DFT results

formula	symmetry	case	method	remark	only stable charge state q [e]
BiSbTe₃	#10	substitutional yttrium on the bismuth site, atomically ordered alloy	DD-RSH-CAM	this method missed its lab check	0.00
cubic gallium(III) antimonide	-	substitutional niobium on the gallium site	HSE06 hybrid DFT	-	0.00
zinc-blende GaP	F-43m	interstitial K	HSE06 hybrid DFT	the carriers may be the host's own; a lower state may be missing; a further charge may be stable; this method missed its lab check	1
wurtzite cadmium monosulfide	#186	substitutional beryllium on the cadmium site	HSE06 hybrid DFT	-	0.00
GaAlSb₂	#115	substitutional erbium on the gallium site, atomically ordered alloy	HSE06 hybrid DFT	-	0.00
rhombohedral diantimony tritelluride	-	substitutional scandium on the antimony site	r²SCAN+rVV10 with HSE06 band edges	this method missed its lab check	0.00